Simulation summary

phosphorus pentoxide (P2O5) (space group C2/c) was studied in r²SCAN, where its mean distance from the P site to its 6 nearest neighbours equals 1.783 Å.
Within PET-MAD-S 1.6 (machine-learned potential), CdZn5SSe5 (space group P3m1) is found to have a shear modulus (Hill average) of 25.93 GPa, a Young's modulus (Hill average) of 68.01 GPa, an elastic constant C11 of 95.76 GPa, an elastic constant C12 of 44.08 GPa, an elastic constant C13 of 36.67 GPa and an elastic constant C33 of 115.6 GPa.
Within rSCAN, HfSn3S6Te2 (space group P3m1) (remark: doubtful: it includes the strain energy of another functional's geometry) is found to have an energy of formation of -0.64 eV/atom.
tetragonal CaTiO3 (space group I4/mcm) (-0.75% uniaxial strain along [001]) was studied in GGA-PBEsol (remark: doubtful), where its mean electron mass equals 0.74 m_e.